DFT results

formula	system	method	remark	segregation energy from an interstitial site in bulk Mo (negative if bound) [eV]
C at the Σ5 (310)[001] symmetric tilt grain boundary in bcc Mo	most stable interstitial site, one solute atom per 0.78 nm²	DFT-r2SCAN	this method missed its lab check	-2.31